{"formula": "Si dangling bond (backed by three O) with Sb in place of the Si near the interface of SiO2 on Si(001)", "case": "3.1 Å into the amorphous SiO2 from interface 1", "xc": "HISS", "remark": "one site in one model; shallow levels aren't counted", "equilibrium charge state for any Fermi level position in the Si gap [e]": 0.00}
{"formula": "Si4O5N2 on Si(001)", "case": "Si dangling bond (backed by three Si, a centre of the Pb family) with added F near the interface, 0.9 Å into the Si from interface 1", "xc": "HSE06", "remark": "one site in one model; shallow levels aren't counted; a lower structure may be missing", "equilibrium charge state for any Fermi level position in the Si gap [e]": 0.00}